DFT results

When YScInN₃ (I4mm) (biaxially strained by +2% in the (100) plane) is calculated with r2SCAN (remark: doubtful), the mean electron mass is 0.34 electron masses. We ran PBEsol on LaYAl₂O₆ (I-42m) and found that its mean electron mass is 0.63 electron masses. When Na3VAs2Cl2 (Fmm2) (at 1 GPa) is calculated with AM05 (remark: doubtful), the mean electron mass is 2.44 electron masses. We ran PBEsol on Ba₃HfZr₂O₉ (P4/mmm) and found that its mean electron mass is 0.49 electron masses. We ran PBE on CsRbSn₂Cl₆ (P4/mmm) and found that its mean electron mass is 0.20 electron masses. We ran PBEsol on InGaAlP₃ (Cm) (biaxially strained by -0.8% in the (100) plane) and found that its mean electron mass is 0.34 electron masses. We ran optB88-vdW on W₄SeTe₇ (P3m1) and found that its mean electron mass is 0.54 electron masses. We ran LDA on TiSi₃C₄ (P3m1) (-4.5% uniaxial strain parallel to [11-20]) and found that its mean electron mass is 0.47 electron masses. When Hg₂ClI (I4mm) is calculated with rev-vdW-DF2, the mean electron mass is 0.31 electron masses. We ran PBEsol on karrooite (magnesium dititanate) (Cmcm) (biaxially strained by -1% in the (100) plane) (remark: doubtful) and found that its mean electron mass is 1.76 electron masses. We ran r2SCAN+rVV10 on Li2MnF6 (P42/mnm) (-2.4% biaxial strain in the (001) plane) (remark: doubtful) and found that its mean electron mass is 3.23 electron masses. We ran PBEsol on CdZnSn2O6 (R3) and found that its mean electron mass is 0.16 electron masses. We ran PBEsol on GaAlAsP (I2₁2₁2₁) (remark: doubtful) and found that its mean electron mass is 0.16 electron masses. We ran PBE on CaZn₃O₄ (Amm2) and found that its mean electron mass is 0.23 electron masses. We ran PBE on Cs₂Li₂SiO₄ (P-1) (biaxially strained by -3.6% in the (100) plane) and found that its mean electron mass is 0.47 electron masses. We ran PBE on Ga₃PAs₂ (Cm) (uniaxial [001] strain of +2.4%, laterally clamped) and found that its mean electron mass is 0.03 electron masses. When ScCdInO₄ (R3m) (biaxially strained by -1% in the (11-20) plane) is calculated with PBEsol, the mean electron mass is 0.27 electron masses. When Sn₂S₃Se (Cm) is calculated with r2SCAN+rVV10 (remark: doubtful), the mean electron mass is 0.37 electron masses. When MnSiN2 (Pna21) (-1% biaxial strain in the (010) plane) is calculated with PBEsol, the mean electron mass is 3.69 electron masses. We ran GLLB-SC on GaScAl₂O₆ (R3) and found that its mean electron mass is 0.48 electron masses. We ran PBE on alpha-lead(II) oxide and found that its mean electron mass is 0.32 electron masses. We ran PBEsol on Li₂TaSbO₆ (R3) and found that its mean electron mass is 0.70 electron masses. When Zr₄HfO₁₀ (Immm) is calculated with r2SCAN, the mean electron mass is 0.90 electron masses. We ran PBE+D3 on AlB₅N₆ (P-62m) and found that its mean electron mass is 0.99 electron masses. We ran PBEsol+D3(BJ) on Ga₂AlAs₃ (Imm2) ((001) biaxial strain, ε_∥ = +2%, ε_⊥ = 0) and found that its mean electron mass is 0.05 electron masses. When ScGaAl₂N₄ (P3m1) is calculated with WC (remark: doubtful), the mean electron mass is 0.27 electron masses. We ran WC on Mg₂GeZnO₄ (R3m) (remark: doubtful) and found that its mean electron mass is 0.28 electron masses. We ran SCAN on LaYSc₂O₆ (Pm) (under 4.5 GPa pressure) (remark: doubtful) and found that its mean electron mass is 1.07 electron masses. We ran r2SCAN+rVV10 on PAsO₄ (Pnma) and found that its mean electron mass is 1.21 electron masses. When GeSe₂ (germanium diselenide) (Ibam) (at the lattice parameters of SiSe₂) is calculated with r2SCAN+D3(BJ), the mean electron mass is 0.46 electron masses. When LiSrZrNbO₆ (F-43m) is calculated with LAK, the mean electron mass is 0.54 electron masses. We ran r2SCAN on Cd2TeSe (Cm) (+3% uniaxial strain along [010]) and found that its mean electron mass is 0.09 electron masses.